* YPdIn (P-62m): r²SCAN states at the Fermi level 0.76 per eV per atom
* Sc8ZrN6 (R-3): r²SCAN states at the Fermi level 0.33 per eV per atom
* In₅Ir₂Ca (Immm): r²SCAN states at the Fermi level 0.41 per eV per atom
* CoMnVTi (P4mm): r²SCAN states at the Fermi level 0.77 per eV per atom
* B2 ThSe: r²SCAN states at the Fermi level 0.41 per eV per atom
* AmOBr (P4/nmm): r²SCAN states at the Fermi level 0.31 per eV per atom
* La2MgRh4As3 (P-4m2): r²SCAN states at the Fermi level 0.43 per eV per atom
* RhNiLa (P6̄m2): r²SCAN states at the Fermi level 0.20 per eV per atom
* PbPt₂Ac (Pmma): r²SCAN states at the Fermi level 0.35 per eV per atom
* RhPd12Ag3 (P4/mmm): r²SCAN states at the Fermi level 0.98 per eV per atom
* Zn₂Rh₄MnHf (P4/mmm): r²SCAN states at the Fermi level 0.46 per eV per atom
* FeCo3 (P21/m): r²SCAN states at the Fermi level 0.76 per eV per atom
* Pd5SbSe2 (I4/mmm): r2SCAN+rVV10 states at the Fermi level 0.55 per eV per atom
* Ta5Tc4Os (P4/mmm): r²SCAN states at the Fermi level 0.28 per eV per atom
* NbHf₂Ge (P4/mmm): r²SCAN states at the Fermi level 0.74 per eV per atom
* NiBaP (P2₁/c): r²SCAN states at the Fermi level 0.029 per eV per atom